DFT results

The tungsten impurity atom on the (100) facet of Cu [Fm-3m, cubic] (W atom adsorbed at the step, W–W spacing 7.6 Å along it, steps running along [011] between 11.4 Å terraces on non-reconstructed vicinal (9 -1 1)) was studied in DFT (PBEsol), where its magnetic moment of W equals 1.6 μB.